Simulation summary

Ag2GaAlS4 (Ama2) was studied in LDA (remark: doubtful: it includes the strain energy of another functional's geometry), where its E − E(I-4 ordering) equals 90.67 meV per atom.